According to MACE-MPA-0+D3(BJ) (machine-learned potential), Ca1 O6 Pb1 Ti2 (space group P4/mmm) has a volume of 11.9 Å3/atom.
At the DFT-HSE06 level, ordered ZnSe0.5S0.5 (space group P-4m2) (+2% (001) biaxial strain, out-of-plane dimension fixed) shows a calculated min. direct gap of 2.344 eV.
At the PET-OMAD-S (machine-learned potential) level, chalcopyrite CuBS2 (under biaxial strain of -2.4% in the (001) plane) shows a volume of 13.4 Å3/atom.
According to vdW-DF2, a nanosheet of NbSe2 (niobium diselenide) has an electron work function of 5.78 eV.